Mg3V2O8 [Cmce, No. 64] / PBEsol / magnetic moment 0.0 Bohr magnetons per atom
ZnAl2SiP4 [I-42m, No. 121] / r2SCAN / magnetic moment 0.0 Bohr magnetons per atom